Calculated properties

| formula | case | functional | minimum N-Cu distance between adsorbate N and surface Cu [angstrom] |
|---|---|---|---|
| TMSDMA on the clean Cu(110) surface | molecularly adsorbed at 0.93 per nm² | rev-vdW-DF2 | 2.18 |